Relaxed structures from a DFT study of Si on As's site at the As core of the 30° Shockley partial in AlAs (F-43m)

They can include metastable forms and reference structures, such as a clean host or a free molecule. Learned potentials proposed many of the starting structures, and made any amorphous part.

The defect in the dipole's cell (Al288As287Si, charge +1), relaxed in r2SCAN:
576
Lattice="21.4726 -19.6914 0.9582 20.3661 19.6914 -0.876 0 0 16.0645" pbc="T T T"
As 12.512 9.414 -0.376
Al 14.848 10.222 -0.257
Al 28.768 10.242 -0.311
As 17.215 6.142 -0.204
As 24.184 6.135 -0.169
Al 19.536 6.953 -0.171
Al 26.489 6.96 -0.227
As 19.512 9.411 -0.189
As 26.464 9.409 -0.233
Al 21.832 10.228 -0.183
As 14.875 12.691 -0.238
As 21.835 12.685 -0.153
Al 17.21 13.504 -0.162
Al 24.151 13.507 -0.182
As 21.943 2.856 -0.084
Al 17.276 3.685 -0.135
Al 24.245 3.681 -0.109
As 17.272 15.969 -0.078
As 24.179 15.962 -0.109
Al 19.612 16.804 -0.053
Al 15.229 0.409 0.049
Al 22.073 0.402 0.046
As 12.994 -0.455 0.124
As 19.768 -0.414 0.057
Al 19.899 -2.869 0.171
Al 26.913 -2.874 0.236
Al 12.998 -2.911 0.281
As 29.339 -6.959 0.387
As 31.687 -3.613 0.375
Al 10.747 -6.296 0.466
Al 31.667 -6.112 0.477
As 10.772 -3.901 0.465
As 8.404 -7.015 0.591
Al 6.118 -2.885 0.694
Al 34.051 -2.903 0.776
As 6.139 -0.418 0.844
Al 3.912 0.439 0.952
As 34.323 -0.43 1.098
As 41.267 -0.422 1.057
Al 38.978 0.419 1.112
As 4.233 2.886 1.2
Al 6.6 3.683 1.267
Al 34.607 3.786 1.428
As 6.652 6.147 1.375
Al 32.257 0.669 1.519
As 34.596 6.218 1.492
As 32.28 3.045 1.641
Al 9.001 6.923 1.55
Al 11.344 10.248 1.61
As 9.578 -0.61 1.715
As 11.435 2.805 1.655
As 13.704 6.132 1.708
Al 29.952 7.011 1.664
As 29.943 9.449 1.68
Al 13.751 3.666 1.78
Al 27.693 3.709 1.826
As 20.705 6.136 1.846
As 27.659 6.157 1.779
Al 16.032 6.948 1.789
Al 23.018 6.954 1.837
As 16.02 9.412 1.763
As 22.992 9.409 1.822
Al 18.348 10.225 1.816
Al 25.304 10.228 1.782
As 18.364 12.688 1.846
As 25.302 12.68 1.809
As 18.457 2.862 1.895
As 25.412 2.859 1.907
Al 20.768 3.68 1.91
Al 20.69 13.508 1.865
As 20.742 15.968 1.946
Al 23.067 16.804 1.924
Al 25.57 0.408 2.035
As 16.315 -0.414 2.108
As 23.271 -0.421 2.058
As 30.194 -0.41 2.051
Al 11.756 0.376 2.051
Al 18.61 0.409 2.063
As 18.764 -16.812 2.19
Al 21.088 -15.982 2.157
As 21.148 -13.523 2.239
As 21.085 -3.689 2.186
Al 16.433 -2.87 2.212
Al 23.399 -2.876 2.193
Al 16.547 -12.673 2.292
Al 23.476 -12.706 2.25
As 16.536 -10.225 2.324
As 23.495 -10.243 2.281
Al 18.852 -9.413 2.28
Al 25.824 -9.433 2.327
As 18.826 -6.959 2.266
As 25.818 -6.966 2.301
Al 14.18 -6.157 2.348
Al 21.142 -6.146 2.252
As 14.138 -3.704 2.305
As 28.116 -3.682 2.285
Al 30.45 -2.876 2.337
Al 28.147 -6.155 2.373
Al 9.574 -2.978 2.384
As 30.494 -10.285 2.47
Al 11.897 -9.445 2.461
As 11.883 -7.007 2.495
As 32.836 -6.956 2.518
Al 7.245 -6.192 2.606
Al 35.18 -6.176 2.719
As 7.263 -3.747 2.659
Al 7.525 0.393 2.722
As 35.229 -3.7 2.798
Al 37.588 -2.894 2.89
As 2.832 -0.423 2.969
Al 0.55 0.42 3.022
As 37.763 -0.425 3.089
Al 35.499 0.467 3.144
As 7.815 2.816 3.261
As 35.675 2.907 3.424
Al 33.444 7.002 3.529
Al 10.184 3.578 3.593
As 10.18 6.068 3.589
As 12.511 9.409 3.642
Al 31.085 3.798 3.675
As 31.12 6.224 3.661
Al 12.508 6.928 3.693
Al 28.777 10.256 3.697
As 14.942 2.853 3.83
As 28.843 2.894 3.849
As 17.209 6.132 3.813
As 24.187 6.14 3.844
Al 19.533 6.949 3.847
Al 26.49 6.972 3.79
As 19.514 9.409 3.827
As 26.47 9.422 3.781
Al 14.844 10.226 3.759
Al 21.835 10.229 3.833
As 14.866 12.698 3.781
Al 24.167 13.514 3.833
As 21.945 2.858 3.928
Al 17.269 3.672 3.884
Al 24.242 3.687 3.906
As 21.848 12.689 3.862
Al 17.203 13.505 3.853
As 17.255 15.971 3.938
As 24.221 15.976 3.905
Al 22.093 0.405 4.049
Al 28.995 0.459 4.032
Al 19.593 16.801 3.962
As 19.802 -0.419 4.063
As 26.728 -0.425 4.074
Al 15.083 0.403 4.08
As 22.222 -16.81 4.161
Al 17.636 -15.971 4.213
Al 24.559 -15.985 4.172
As 17.61 -3.696 4.215
As 24.583 -3.694 4.223
Al 19.913 -2.874 4.185
As 12.754 -0.43 4.189
As 17.675 -13.514 4.29
As 24.627 -13.524 4.263
Al 19.997 -12.696 4.254
Al 26.963 -12.714 4.33
As 20.005 -10.238 4.286
As 26.992 -10.246 4.35
Al 15.379 -9.423 4.345
Al 22.328 -9.424 4.285
As 15.355 -6.974 4.338
As 22.31 -6.964 4.268
Al 24.634 -6.156 4.296
Al 17.663 -6.15 4.277
Al 12.956 -2.881 4.3
Al 26.904 -2.883 4.263
As 13.071 -10.257 4.435
As 29.336 -6.961 4.407
As 31.686 -3.624 4.413
Al 29.328 -9.443 4.455
Al 10.692 -6.139 4.483
Al 31.667 -6.124 4.501
As 10.644 -3.658 4.492
As 8.397 -6.99 4.603
Al 6.182 -2.895 4.709
Al 34.048 -2.895 4.806
As 6.433 -0.429 4.808
Al 4.098 0.409 4.934
As 34.296 -0.418 5.126
As 41.191 -0.424 5.074
Al 38.905 0.423 5.133
As 4.267 2.868 5.206
Al 6.621 3.667 5.264
As 6.662 6.135 5.377
Al 34.598 3.782 5.474
As 34.592 6.214 5.526
Al 9.005 6.922 5.562
Al 11.345 10.248 5.627
Al 32.244 0.671 5.672
As 11.394 2.783 5.7
As 32.268 3.049 5.68
As 13.693 6.115 5.729
Al 29.945 7.019 5.683
As 29.939 9.456 5.688
Al 13.736 3.645 5.808
As 27.652 6.163 5.794
Al 16.026 6.939 5.805
As 16.017 9.405 5.776
As 22.991 9.405 5.838
Al 18.346 10.222 5.83
Al 25.303 10.222 5.8
As 25.295 12.673 5.831
As 18.462 2.86 5.909
As 25.398 2.86 5.922
Al 20.774 3.678 5.926
Al 27.677 3.716 5.86
As 20.707 6.133 5.861
Al 23.019 6.951 5.854
As 18.365 12.686 5.857
Al 20.691 13.508 5.876
As 20.745 15.97 5.949
Al 23.069 16.809 5.926
Al 18.623 0.407 6.046
As 16.331 -0.422 6.059
As 23.24 -0.426 6.076
As 30.167 -0.421 6.078
Al 25.528 0.408 6.057
As 18.746 -16.812 6.211
Al 21.074 -15.982 6.176
As 21.079 -3.693 6.208
Al 16.439 -2.877 6.211
Al 23.391 -2.88 6.212
As 21.139 -13.523 6.256
Al 16.543 -12.676 6.316
Al 23.466 -12.702 6.268
As 16.534 -10.228 6.348
As 23.49 -10.241 6.298
Al 18.85 -9.416 6.301
Al 25.82 -9.433 6.347
As 18.823 -6.962 6.289
As 25.813 -6.968 6.32
Al 14.187 -6.168 6.347
Al 21.139 -6.15 6.272
As 14.144 -3.715 6.284
As 28.107 -3.686 6.308
Al 11.662 0.382 6.268
Al 11.896 -9.448 6.442
As 11.885 -7.009 6.437
Al 28.142 -6.158 6.394
Al 30.441 -2.883 6.375
As 30.495 -10.287 6.484
As 32.835 -6.959 6.54
Al 7.239 -6.212 6.636
Al 9.543 -3.013 6.625
Al 35.174 -6.163 6.74
As 7.234 -3.769 6.715
As 35.216 -3.686 6.831
Al 37.577 -2.888 6.912
As 2.86 -0.415 6.907
Al 0.564 0.42 6.982
Al 7.369 0.432 6.95
As 37.725 -0.421 7.123
Al 35.443 0.452 7.242
As 9.543 -0.609 7.257
As 7.781 2.854 7.3
As 35.662 2.898 7.461
Al 10.169 3.597 7.635
As 10.172 6.08 7.609
Al 33.429 7.022 7.556
Al 31.077 3.809 7.721
As 31.107 6.239 7.676
Al 12.506 6.931 7.712
As 12.512 9.411 7.658
Al 28.77 10.239 7.715
As 14.966 2.855 7.845
As 17.216 6.139 7.827
Al 26.488 6.961 7.815
As 19.513 9.409 7.842
As 26.464 9.41 7.8
Al 14.846 10.225 7.772
Al 21.832 10.225 7.85
As 14.873 12.696 7.789
As 21.942 2.855 7.949
As 28.833 2.891 7.859
Al 17.282 3.683 7.898
Al 24.244 3.68 7.933
As 24.184 6.134 7.864
Al 19.538 6.951 7.862
As 21.835 12.683 7.879
Al 17.209 13.507 7.865
Al 24.151 13.502 7.851
As 17.27 15.97 7.945
As 24.172 15.959 7.923
Al 28.946 0.449 8.039
Al 19.608 16.805 7.972
As 19.767 -0.416 8.086
As 26.684 -0.426 8.074
Al 15.238 0.411 8.076
Al 22.071 0.401 8.074
As 22.228 -16.813 8.166
Al 17.617 -15.976 8.238
Al 24.567 -15.99 8.176
As 17.593 -3.689 8.234
As 24.575 -3.699 8.239
Al 19.901 -2.871 8.202
As 12.994 -0.462 8.161
As 17.671 -13.52 8.31
As 24.629 -13.528 8.269
Al 19.991 -12.7 8.274
Al 26.968 -12.729 8.339
As 20.004 -10.242 8.304
Al 22.325 -9.428 8.304
As 22.308 -6.969 8.286
Al 24.629 -6.158 8.314
Al 17.653 -6.145 8.295
Al 13.018 -2.925 8.312
Al 26.891 -2.879 8.283
As 26.993 -10.258 8.363
Al 15.368 -9.415 8.365
As 15.341 -6.963 8.359
As 29.336 -6.965 8.424
As 31.689 -3.622 8.436
As 13.052 -10.224 8.452
Al 29.327 -9.446 8.47
Al 10.748 -6.305 8.492
Al 31.665 -6.115 8.519
As 10.78 -3.897 8.497
As 8.404 -7.015 8.62
Al 6.109 -2.901 8.738
Al 34.044 -2.829 8.841
As 6.15 -0.429 8.875
Al 3.912 0.439 8.978
As 41.251 -0.42 9.068
Al 38.956 0.416 9.123
As 34.176 -0.368 9.191
As 4.238 2.883 9.232
Al 6.605 3.675 9.307
As 6.654 6.141 9.404
Al 34.542 3.769 9.5
As 34.588 6.208 9.537
Al 9.001 6.925 9.587
Al 11.345 10.25 9.644
As 11.439 2.812 9.697
As 32.235 3.028 9.677
As 13.705 6.133 9.742
Al 29.944 7.027 9.704
As 29.939 9.463 9.71
As 9.596 -0.62 9.791
Al 13.76 3.67 9.819
As 27.658 6.152 9.815
Al 16.035 6.949 9.821
As 16.02 9.413 9.791
Al 18.348 10.227 9.847
Al 25.305 10.226 9.818
As 25.3 12.679 9.844
As 18.459 2.861 9.929
As 25.413 2.859 9.946
Al 20.772 3.678 9.946
Al 27.704 3.698 9.894
As 20.707 6.134 9.879
Al 23.02 6.952 9.872
As 22.992 9.407 9.855
As 18.364 12.689 9.875
Al 20.689 13.509 9.896
As 30.073 -0.437 10.013
As 20.738 15.97 9.973
Al 23.062 16.804 9.958
As 16.313 -0.414 10.139
As 23.248 -0.425 10.094
Al 11.791 0.394 10.098
Al 18.612 0.408 10.095
Al 25.54 0.405 10.082
As 18.755 -16.816 10.22
Al 21.079 -15.985 10.187
As 21.077 -3.693 10.22
Al 16.438 -2.869 10.244
Al 23.389 -2.879 10.229
As 21.143 -13.526 10.27
Al 16.533 -12.678 10.332
Al 23.47 -12.71 10.283
As 23.49 -10.249 10.313
Al 18.848 -9.416 10.315
As 18.822 -6.962 10.301
As 25.807 -6.976 10.334
Al 21.137 -6.149 10.286
As 14.142 -3.704 10.341
As 28.09 -3.7 10.322
Al 32.202 0.676 10.333
As 16.533 -10.229 10.359
Al 25.818 -9.439 10.359
Al 14.182 -6.158 10.38
Al 28.134 -6.163 10.408
Al 9.574 -3.023 10.434
Al 30.407 -2.851 10.365
As 30.494 -10.284 10.502
Al 11.896 -9.442 10.492
As 11.884 -7.004 10.523
As 32.839 -6.956 10.553
Al 7.244 -6.201 10.643
Al 35.182 -6.167 10.746
As 7.256 -3.755 10.698
As 35.24 -3.699 10.823
Al 7.492 0.404 10.777
Al 37.596 -2.888 10.919
As 2.827 -0.423 10.988
Al 0.545 0.421 11.034
As 37.806 -0.429 11.111
Al 35.516 0.389 11.185
As 7.822 2.819 11.3
As 35.667 2.862 11.454
Al 10.198 3.586 11.648
As 10.18 6.074 11.621
Al 33.434 7.013 11.565
Al 31.136 3.839 11.72
As 31.105 6.265 11.699
Al 12.509 6.931 11.729
As 12.513 9.411 11.674
Al 28.777 10.257 11.734
As 17.211 6.134 11.845
Al 26.495 6.968 11.827
As 26.47 9.419 11.816
Al 14.847 10.225 11.788
As 14.87 12.694 11.805
As 14.946 2.856 11.865
As 28.89 2.864 11.881
Al 17.271 3.674 11.918
Al 24.249 3.683 11.946
As 24.19 6.138 11.88
Al 19.534 6.95 11.879
As 19.513 9.41 11.858
Al 21.834 10.23 11.866
As 21.845 12.69 11.894
Al 17.205 13.505 11.885
Al 24.164 13.515 11.869
As 24.217 15.976 11.937
As 21.948 2.858 11.966
As 17.262 15.968 11.967
Al 19.597 16.801 11.994
As 19.8 -0.418 12.101
As 26.698 -0.425 12.114
Al 15.077 0.405 12.113
Al 22.094 0.405 12.093
Al 28.992 0.393 12.057
As 22.221 -16.811 12.186
Al 17.608 -15.983 12.242
Al 24.558 -15.986 12.205
Al 19.911 -2.873 12.22
As 12.753 -0.419 12.233
As 17.672 -13.523 12.321
As 24.628 -13.524 12.292
Al 19.991 -12.701 12.286
As 20.003 -10.242 12.319
Al 22.325 -9.427 12.318
As 22.306 -6.968 12.302
Al 24.629 -6.159 12.329
Al 17.662 -6.146 12.311
As 17.608 -3.693 12.25
As 24.573 -3.7 12.257
Al 12.946 -2.874 12.331
Al 26.89 -2.876 12.296
Al 26.964 -12.714 12.36
As 26.995 -10.246 12.379
Al 15.378 -9.417 12.379
As 15.355 -6.969 12.373
As 29.343 -6.955 12.436
As 31.704 -3.595 12.425
As 13.072 -10.245 12.468
Al 29.33 -9.437 12.487
Al 10.692 -6.139 12.514
Al 31.67 -6.094 12.525
As 10.646 -3.67 12.533
As 8.396 -6.99 12.64
Al 6.181 -2.895 12.76
Al 34.085 -2.864 12.833
As 6.408 -0.43 12.844
Al 32.289 0.675 12.931
Al 4.087 0.409 12.962
As 41.22 -0.425 13.101
As 34.428 -0.446 13.227
Al 38.94 0.419 13.151
As 4.262 2.868 13.237
Al 6.618 3.668 13.309
As 6.662 6.138 13.405
Al 34.579 3.777 13.482
As 34.602 6.215 13.549
Al 9.005 6.924 13.597
As 11.413 2.797 13.725
As 32.294 3.005 13.692
Al 29.945 7.03 13.719
As 29.938 9.465 13.73
Al 11.344 10.253 13.657
Al 13.735 3.657 13.84
As 13.7 6.126 13.761
As 27.66 6.152 13.827
Al 16.029 6.947 13.838
As 16.019 9.411 13.808
Al 25.301 10.221 13.833
As 18.461 2.862 13.943
Al 27.709 3.697 13.866
As 20.706 6.134 13.894
Al 23.019 6.951 13.885
As 22.989 9.404 13.87
Al 18.347 10.226 13.863
As 18.365 12.688 13.891
As 25.292 12.668 13.865
Al 20.691 13.511 13.909
As 25.417 2.86 13.959
Al 20.772 3.678 13.959
As 20.744 15.972 13.985
Al 23.07 16.811 13.962
As 16.327 -0.419 14.094
As 23.252 -0.422 14.125
As 30.306 -0.359 14.06
Al 18.618 0.408 14.081
Al 25.547 0.406 14.103
As 18.752 -16.813 14.231
Al 21.075 -15.981 14.203
As 21.08 -3.69 14.243
Al 16.43 -2.873 14.244
Al 23.393 -2.878 14.247
As 21.144 -13.522 14.286
Al 16.544 -12.672 14.343
Al 23.47 -12.7 14.299
As 23.494 -10.239 14.329
Al 18.852 -9.412 14.333
As 18.824 -6.958 14.322
As 25.821 -6.963 14.349
Al 21.139 -6.147 14.305
As 14.135 -3.707 14.318
As 28.124 -3.674 14.327
Al 11.585 0.37 14.309
As 16.537 -10.223 14.38
Al 25.824 -9.429 14.377
Al 14.182 -6.157 14.379
Al 28.149 -6.144 14.418
Al 30.446 -2.807 14.359
As 30.496 -10.284 14.516
Al 11.895 -9.441 14.474
As 11.883 -7.004 14.472
As 32.837 -6.952 14.563
Al 7.233 -6.208 14.672
As 7.244 -3.778 14.749
Al 9.545 -2.938 14.664
Al 35.183 -6.181 14.768
As 35.241 -3.714 14.848
Al 37.595 -2.891 14.944
As 2.859 -0.414 14.944
Al 0.568 0.42 15.02
Al 7.416 0.413 14.985
As 37.816 -0.431 15.165
Al 35.556 0.451 15.206
Si 9.548 -0.592 15.289
As 7.767 2.862 15.336
As 35.69 2.898 15.464
As 10.173 6.078 15.64
Al 33.436 7.028 15.568
Al 10.158 3.588 15.651
Al 31.116 3.796 15.679
As 31.121 6.229 15.705
Al 12.503 6.933 15.742
As 14.964 2.856 15.875
As 28.866 2.894 15.891
Al 29.047 0.451 16.009
As 26.763 -0.417 16.114
As 22.227 -16.811 16.197
Al 24.566 -15.989 16.209
Al 17.637 -15.971 16.261
As 17.682 -13.515 16.337
As 24.631 -13.526 16.3
Al 20 -12.695 16.304
As 20.01 -10.237 16.335
Al 22.332 -9.422 16.335
As 22.316 -6.962 16.317
Al 24.639 -6.151 16.343
Al 17.651 -6.141 16.327
As 17.591 -3.685 16.266
As 24.591 -3.69 16.27
Al 26.971 -12.726 16.37
As 26.996 -10.253 16.394
Al 15.369 -9.41 16.394
As 15.339 -6.959 16.39
As 13.053 -10.22 16.483
Al 29.33 -9.443 16.501
